Computed values

crystal & symmetry & system & functional & result \\
\hline
BaSb$_2$Te$_4$ & #62 & spin polarization neglected & HSEsol & computed energy band gap 0.53 eV \\
scandium silicide (Sc$_4$Si) & #225 & - & r²SCAN & crystallographic density D$_x$ 3.09 g/cm3; energy relative to the most stable decomposition products 101 meV per atom; E$_{coh}$ per atom 4.49 eV atom⁻¹; D(E$_F$) 0.92 per eV per atom \\